{"compound": "Mo2SSe2Te", "space_group": "Pm", "system": "+1% biaxial strain in the (001) plane", "method": "HISS", "calculated smallest direct gap [eV]": 1.880}
{"compound": "wurtzite SiC", "system": "[11-20], [1-100] shear strain component = +4.5%", "method": "r2SCAN", "mean distance to the nearest neighbour [Å]": 1.868, "shortest distance from Si to its first shell of neighbours [Å]": 1.868, "longest distance from Si to its first shell of neighbours [Å]": 1.899}
{"compound": "tetragonal CaNi2P4", "space_group": "I4/mmm, tetragonal", "method": "HSE06", "calculated band gap [eV]": 0.0}
{"compound": "GaAlAsN", "space_group": "P3m1", "method": "TPSS", "density of states within about 0.2 eV of the Fermi level [states/eV per atom]": 0.132}